First-principles data

| Crystal | Space group | System | Theory | Remark | Work function change relative to the clean surface [eV] |
|---|---|---|---|---|---|
| Cu | Fm-3m | solute Ru on the (111) surface, unreconstructed, with the B step (close-packed, with a triangular microfacet), on the vicinal (332) surface with terraces 11.7 Å wide, one Ru per 7.6 Å of step, with Ru attached to the step as an adatom | GGA-PBEsol | converged only to about 0.04 eV | -0.05 |